Calculated properties

NiAs-type baria, +1.2% uniaxial strain along [1-100]
functional: B3LYP
calculated band gap: 4.19 eV
measured: unstrained BaO (Fm-3m): band gap = 3.9 eV

Nb3IrPt2 (P4/mmm)
functional: SCAN
density of states within about 0.2 eV of the Fermi level: 0.606 states/eV per atom

TlRbBi2S4 (C2), on the lattice of CsRbBi2S4
functional: TASK
calculated smallest direct gap: 2.928 eV

GaAl5As6 (Pmm2)
functional: DFT (r2SCAN)
bulk modulus: 76 GPa

PtN2O2 (R-3m)
functional: rev-vdW-DF2
hole mass (harmonic mean over directions): 3.588 m_e
shear modulus (Hill average): 26.73 GPa
Young's modulus (Hill average): 66.95 GPa
elastic constant C11: 197.4 GPa
elastic constant C12: 50.99 GPa

SrLaIr4Ge4 (Cmmm)
functional: DFT (PBEsol)
density of states within about 0.2 eV of the Fermi level: 0.355 states/eV per atom
shear modulus (Hill average): 80.87 GPa
Young's modulus (Hill average): 201.7 GPa
Poisson's ratio (Hill average): 0.247
longitudinal speed of sound in a polycrystal: 4.552 km/s
transverse speed of sound in a polycrystal: 2.638 km/s

PdNiSi2 (Pmc21)
functional: hybrid DFT (HSE06)
energy of formation: -0.58 eV per atom

Zr4CuSnC2 (P-6m2)
functional: hybrid DFT (HSE06)
calculated band gap: 0.00 eV